Computed values

Within r2SCAN meta-GGA, Nb3VB7 (Cmcm) is found to have an average Bader charge of Nb of 1.38 e, an average Bader charge of V of 1.13 e and an average Bader charge of B of -0.75 e.